Calculations on UGeSe in I4/mmm with r²SCAN yield a states at the Fermi level of 0.87 per eV per atom. With r²SCAN, we obtain for Sc4PdAgZn2 in R-3m a states at the Fermi level of 0.64 per eV per atom. Calculations on Ba6Bi2ON in Fm-3m with r2SCAN+rVV10 yield a states at the Fermi level of 0.34 per eV per atom. Calculations on La4In2S in C2/m with r²SCAN yield a states at the Fermi level of 0.80 per eV per atom. With r²SCAN, we obtain for Ni5Cu in Cmmm a states at the Fermi level of 1.18 per eV per atom. With r²SCAN, we obtain for Sr3Zn2Ga9 in Immm a states at the Fermi level of 0.31 per eV per atom. Calculations on ZrNi2Al5 in I4/mmm with r²SCAN yield a states at the Fermi level of 0.29 per eV per atom. With r²SCAN, we obtain for V4W3Cr2 in C2/m a states at the Fermi level of 0.73 per eV per atom. Calculations on Ta6FeAs2 in P-62m with r²SCAN yield a states at the Fermi level of 0.61 per eV per atom. With r²SCAN, we obtain for Rh7Al in Fm-3m a states at the Fermi level of 0.88 per eV per atom. Calculations on V4AuSnC2 in P-6m2 with r²SCAN yield a states at the Fermi level of 0.58 per eV per atom. With r2SCAN+rVV10, we obtain for Cs2TlBi2 in C2/c a states at the Fermi level of 0.22 per eV per atom. With r²SCAN, we obtain for LiWPt6 in P4/mmm a states at the Fermi level of 0.52 per eV per atom. Calculations on HfTa2P in Cmcm with r²SCAN yield a states at the Fermi level of 0.39 per eV per atom. With r²SCAN, we obtain for MgHf in R-3m a states at the Fermi level of 0.54 per eV per atom. Calculations on Ti3CrB4 in Pmmm with r²SCAN yield a states at the Fermi level of 0.31 per eV per atom.